When the (0001) surface of CsDyO2 (P63/mmc) is calculated with r2SCAN (remark: 4f levels left out), the semilocal ionisation energy is 1.97 eV and the semilocal electron affinity is -1.34 eV.
We ran r2SCAN+rVV10 on a (001)-oriented surface of RbCaAs (P4/nmm) and found that its semilocal ionisation energy is 2.49 eV and its semilocal electron affinity is 0.43 eV.
When a (010)-oriented surface of Cd5Zn(SH)S5Cl (Cmc21) is calculated with r2SCAN+rVV10, the semilocal ionisation energy is 7.06 eV and the semilocal electron affinity is 5.26 eV.
When the (0001) surface of Li2ZnO2 (P63/mmc) is calculated with r2SCAN+rVV10 (remark: from the mean of two faces 2.1 eV apart; the crystal distorts in a learned potential), the semilocal ionisation energy is 5.01 eV and the semilocal electron affinity is 2.79 eV.
We ran r2SCAN+rVV10 on a (100)-oriented surface of CsAl3Sb2Te2 (I-4m2) and found that its semilocal ionisation energy is 4.57 eV and its semilocal electron affinity is 3.11 eV.
We ran r2SCAN on a (101)-oriented surface of LaO(NO3) (Pcca) and found that its semilocal ionisation energy is 6.73 eV and its semilocal electron affinity is 3.27 eV.
We ran r2SCAN on a (110)-oriented surface of fergusonite GdTaO4 (C2/c) (against: SiC) and found that its semilocal ionisation energy is 5.54 eV and its semilocal electron affinity is 0.97 eV.
When a (110)-oriented surface of Cu3VTe2S2 (Cmm2) (against: TiO2) is calculated with r2SCAN+rVV10, the semilocal ionisation energy is 4.30 eV and the semilocal electron affinity is 3.63 eV.
When a (0001)-oriented surface of InGaSeS2 (P-3m1) is calculated with r2SCAN+rVV10 (remark: about 1.8 eV more on a face of like energy), the semilocal ionisation energy is 5.52 eV and the semilocal electron affinity is 4.08 eV.
When the (010) surface of NaAgF4 (Cmc21) is calculated with r2SCAN+D3 (remark: the crystal distorts in a learned potential), the semilocal ionisation energy is 9.07 eV and the semilocal electron affinity is 7.04 eV.
When the (001) surface of LaTmP2S2 (Pnma) (against: TiO2) is calculated with r2SCAN+rVV10 (remark: 4f levels left out), the semilocal ionisation energy is 5.35 eV and the semilocal electron affinity is 4.87 eV.
We ran r2SCAN+rVV10 on a (010)-oriented surface of Cs2NaGaAs2 (Ibam) and found that its semilocal ionisation energy is 1.71 eV and its semilocal electron affinity is 0.15 eV.
We ran r2SCAN on a (01-12)-oriented surface of Cs2PrTe2I (P-3m1) (against: GaAs) (remark: 4f levels left out) and found that its semilocal ionisation energy is 4.50 eV and its semilocal electron affinity is 2.57 eV.
We ran r2SCAN+rVV10 on a (010)-oriented surface of Ba12Ga3AlTe2O24 (Amm2) and found that its semilocal ionisation energy is 3.22 eV and its semilocal electron affinity is 0.28 eV.
We ran r2SCAN+rVV10 on a (001)-oriented surface of Ti4V2O13 (C2/m) and found that its semilocal ionisation energy is 9.16 eV and its semilocal electron affinity is 7.10 eV.
When a (31-42)-oriented surface of Ba12SrO6(O2)7 (R-3) is calculated with r2SCAN, the semilocal ionisation energy is 3.62 eV and the semilocal electron affinity is -0.22 eV.
When a (11-20)-oriented surface of Cd(OH)Cl (R3m) (against: Si) is calculated with r2SCAN+rVV10, the semilocal ionisation energy is 7.33 eV and the semilocal electron affinity is 4.26 eV.
When a (116)-oriented surface of RbCuBeTe2 (I-4m2) is calculated with r2SCAN+rVV10 (remark: a learned potential puts a cut that couldn't be used 0.06 J/m² lower; the crystal distorts in a learned potential), the semilocal ionisation energy is 3.91 eV and the semilocal electron affinity is 2.29 eV.
When a (001)-oriented surface of NaYS4 (P4/nbm) (against: TiO2) is calculated with r2SCAN+rVV10, the semilocal ionisation energy is 2.18 eV and the semilocal electron affinity is 0.93 eV.
We ran r2SCAN+rVV10 on the (001) surface of BiInF8 (C2/m) (remark: the crystal distorts in a learned potential) and found that its semilocal ionisation energy is 10.93 eV and its semilocal electron affinity is 7.37 eV.
We ran r2SCAN+rVV10 on a (010)-oriented surface of RbNbTeO6 (Imma) and found that its semilocal ionisation energy is 6.91 eV and its semilocal electron affinity is 3.79 eV.
When a (010)-oriented surface of Li2ZnSnS4 (Pmn21) is calculated with r2SCAN+rVV10, the semilocal ionisation energy is 5.99 eV and the semilocal electron affinity is 3.64 eV.
We ran r2SCAN+rVV10 on a (110)-oriented surface of LiInTe2 (I-42d) (against: water) and found that its semilocal ionisation energy is 5.78 eV and its semilocal electron affinity is 3.69 eV.
When the (0001) surface of Rb3DySc2O6 (P63/mcm) is calculated with r2SCAN (remark: 4f levels left out), the semilocal ionisation energy is 1.20 eV and the semilocal electron affinity is -2.89 eV.
We ran r2SCAN+rVV10 on the (001) surface of AgCdSCl (P-4m2) and found that its semilocal ionisation energy is 6.52 eV and its semilocal electron affinity is 5.81 eV.
When a (001)-oriented surface of Ti2WO7 (P21/m) is calculated with r2SCAN+rVV10, the semilocal ionisation energy is 9.15 eV and the semilocal electron affinity is 7.18 eV.
When a (0001)-oriented surface of Rb6ZnAs2Te (R-3m) is calculated with r2SCAN+rVV10, the semilocal ionisation energy is 2.42 eV and the semilocal electron affinity is 1.36 eV.
We ran r2SCAN on a (110)-oriented surface of Bi2O3 (Cmcm) and found that its semilocal ionisation energy is 5.51 eV and its semilocal electron affinity is 2.93 eV.
We ran r2SCAN on the (111) surface of Li4Zn2GaSbSe2S6 (C2) (remark: from the mean of two faces 0.8 eV apart; about 0.8 eV more on a face of like energy) and found that its semilocal ionisation energy is 5.84 eV and its semilocal electron affinity is 4.28 eV.
When a (001)-oriented surface of Ag2BeO4 (P4/nmm) is calculated with r2SCAN+rVV10 (remark: about 0.8 eV less on a face of like energy), the semilocal ionisation energy is 8.15 eV and the semilocal electron affinity is 7.21 eV.
We ran r2SCAN+rVV10 on the (0001) surface of CsGa(SeO4)2 (P-3) and found that its semilocal ionisation energy is 5.96 eV and its semilocal electron affinity is 1.93 eV.
When a (001)-oriented surface of LiAlP2S6 (C2) is calculated with r2SCAN+rVV10, the semilocal ionisation energy is 6.72 eV and the semilocal electron affinity is 3.69 eV.